DFT results

osmium tetroxide (No. 121) by r2SCAN+rVV10 -> me* (DOS) 2.1 m_0, Nc at room temperature 7.7e+19 per cm³, energy of the next conduction band above the lowest one 0.01 eV, valence-band hole effective mass 6.8 m_0, hole DOS effective mass 13 m_0, valence band effective density of states Nv at room temperature 1.1e+21 per cm³
turquoise (CuAl6(PO4)4(OH)8·4H2O) by DFT (r2SCAN) -> me* (DOS) 14 m_0, Nc at room temperature 1.3e+21 per cm³, energy distance to the next-lowest conduction band with the same spin orientation 3.96 eV, energy of the opposite-spin conduction band minimum above the CBM 3.95 eV, hole DOS effective mass 15 m_0, valence band effective density of states Nv at room temperature 1.5e+21 per cm³
vanadium dioxide(M2) (No. 12) by r2SCAN+U -> me* (DOS) 0.78 m_0, Nc at room temperature 1.7e+19 per cm³, energy distance to the next-lowest conduction band with the same spin orientation 0.08 eV, energy of the opposite-spin conduction band minimum above the CBM 0.93 eV, valence-band hole effective mass 3.0 m_0, hole DOS effective mass 4.7 m_0
SmGdO2Cl2 (No. 99) by DFT (r2SCAN) -> me* (DOS) 35 m_0, Nc at room temperature 5.2e+21 per cm³, energy distance to the next-lowest conduction band with the same spin orientation 0.00 eV, valence-band hole effective mass 2.1 m_0, hole DOS effective mass 8.4 m_0, valence band effective density of states Nv at room temperature 6.1e+20 per cm³
Na2CaUF8 (No. 119) by r2SCAN+U -> me* (DOS) 29 m_0, Nc at room temperature 3.8e+21 per cm³, energy distance to the next-lowest conduction band with the same spin orientation 0.00 eV, energy of the opposite-spin conduction band minimum above the CBM 1.07 eV, hole DOS effective mass 25 m_0, valence band effective density of states Nv at room temperature 3.1e+21 per cm³
C2H5N2Cl (No. 36) by r2SCAN+rVV10 -> me* (DOS) 4.9 m_0, Nc at room temperature 2.7e+20 per cm³, energy of the next conduction band above the lowest one 0.00 eV, valence-band hole effective mass 7.4 m_0, hole DOS effective mass 16 m_0, valence band effective density of states Nv at room temperature 1.6e+21 per cm³
C34H22F4 (No. 2) by r2SCAN+rVV10 -> me* (DOS) 1.9 m_0, Nc at room temperature 6.7e+19 per cm³, energy of the next conduction band above the lowest one 0.53 eV, valence-band hole effective mass 1.6 m_0, hole DOS effective mass 2.3 m_0, valence band effective density of states Nv at room temperature 8.5e+19 per cm³
Cs2MnGaH6 (P-3m1) by DFT (r2SCAN) -> me* (DOS) 4.2 m_0, Nc at room temperature 2.2e+20 per cm³, energy of the next conduction band above the lowest one 0.00 eV, valence-band hole effective mass 6.1 m_0, hole DOS effective mass 9.7 m_0, valence band effective density of states Nv at room temperature 7.6e+20 per cm³